* MoSSe (P63mc), sheet, 1 layer: LDA (VWN) (remark: doubtful) average electron effective mass 0.54 m_0